We ran GGA-PBEsol on VO2 in Pnma and found that its maximum atom-resolved spin moment is 1.028 μ_B.
When MoO₆W in P4mm, tetragonal (+1.5% biaxial strain in the (001) plane, other dimensions held) is calculated with HSE06@PBE, the computed minimum direct band gap is 1.750 eV.
When Si₂TiZr in Pmmn, orthorhombic (at 12 GPa) is calculated with r²SCAN+rVV10, the density of states within about 0.2 eV of the Fermi energy is 0.334 states/eV per atom.
When In2CS in P3m1 (-1% biaxial strain in the (0001) plane) is calculated with GGA-PBEsol, the perpendicular strain ε⊥ along the (0001) normal is 0.481 %.